Simulation summary

Si DB backed by three N atoms near the GaN(1-100)/Si3N4 interface, 4.5 Å into the amorphous Si3N4 from interface 1, total charge 0, reaction: Si• + H2 → Si-H + H
functional: r²SCAN
remark: one path at one site in one model; the released atom ends up bonded, not free; not checked against measurements
initial-state energy relative to the isolated neutral dangling bond and gas-phase H2: 0.53 eV
apparent activation energy relative to the separated neutral dangling bond and gas-phase H2: 0.98 eV

Si dangling bond (backed by three O) near the interface of SiO2 on Si(001) under 1.5% biaxial compression, 3.6 Å into the amorphous SiO2 from interface 2, total charge 0, reaction: Si• + H2 → Si-H + H
functional: HISS
remark: one path at one site in one model; an end point may not be fully relaxed; the same calculation in HSE06 missed its lab check
initial-state energy relative to the isolated neutral dangling bond and gas-phase H2: 0.01 eV
apparent activation energy relative to the separated neutral dangling bond and gas-phase H2: 0.49 eV
final-state energy relative to the isolated neutral dangling bond and gas-phase H2: 0.23 eV
reaction energy referenced to isolated reactants, with the products fully separated: 0.22 eV